According to PBE+D3(BJ), In_Sn in 2H-tin disulfide in P-3m1 (sublattice concentration 1/9) has a substitution energy E_sub of 0.78 eV. At the PBEsol level, the (010) surface of MnFeCo2 in Immm (8.1 Å film) (remark: doubtful: it includes the strain energy of another functional's geometry) shows a surface energy per unit area of 2.52 J/m2.